Task: estimate the DFT (r2SCAN) result for Zr-doped GaAs (F-43m, 6.9×10²⁰ cm⁻³, 3.12% of Ga sites substituted) (regular array of uncharged dopant atoms, r2SCAN-optimized cell of the undoped host, site point group -43m) (remark: not checked against measurements).
Answer: average bond length around Zr 2.594 Å, Zr off-center displacement 0.00 Å, mag. moment/dopant 0.93 μ_B and average bond length of the replaced host atom before doping 2.454 Å